substitutional Nb–Te vacancy complex, with Nb at the Mo site, in freestanding monolayer 2H-MoTe2
functional: rev-vdW-DF2
remark: a lower bound, as the guest's own compounds aren't counted; not checked against measurements
neutral dopant formation energy in Mo-rich conditions with bcc Nb as the dopant reference: 1.61 eV
neutral dopant formation energy in Te-rich conditions with bcc Nb as the dopant reference: 1.35 eV